Simulation summary

ordered Sn₀.₇₅Ge₀.₂₅O₂ (space group I4̄2m), at a pressure of 10 GPa / DFT-PBEsol / relative volume change -4.759 %
beta-pyrochlore RbOs₂O₆, (001) plane strained biaxially by +3% / DFT-PBEsol / near-Fermi-level density of states (DOS, window half-width ≈ 0.4 eV) 0.621 states/eV per atom / E_strain 18.79 meV per atom / mean biaxial stress (tension positive) 6.784 GPa
dhcp Pd, starting from the P63/mmc structure / PW91 / bulk modulus B 175 GPa [experiment: Pd (fcc, Fm-3m): bulk modulus 180 GPa]
TaRuIrCo (space group Pmmm) / MACE-MPA-0 (machine-learned potential) / bulk modulus B 298 GPa
Cd₂AsCl (space group R3m), (0001) plane strained biaxially by -2.4% / DFT-PBEsol / E_strain 11.05 meV per atom / mean biaxial stress (tension positive) -2.455 GPa
ordered AgLiCl₁.₅Br₀.₅ (space group Pmm2) / PBE+D3 / directionally averaged hole effective mass (harmonic mean) 0.995 m_0
ordered RuGe₀.₂₅Sn₀.₇₅ (space group R3) / DFT (LDA) / E_f -0.08 eV per atom
ordered GaSb₀.₅As₀.₅ (space group P3m1) / PBE+D3(BJ) / cell volume per atom 25.8 Å3/atom
CaRuO₃ (space group I4/mcm), at the lattice parameters of SrRuO₃ / DFT-PBEsol / magnetic moment per atom 0.34 Bohr magnetons per atom
NiAg (space group R3̄m) / DFT-PBE / ⟨v_F⟩ 3.044 10⁵ m/s / maximum atom-resolved spin moment 0.244 μB
Li₂ZnGe (space group F4̄3m) / DFT-PBE (remark: doubtful) / near-Fermi-level density of states (DOS, window half-width ≈ 0.2 eV) 0.040 states/eV per atom
Pb₃ZrTi₂O₉ (space group Pm) / DFT-PBEsol / cell volume per atom 13.2 Å3/atom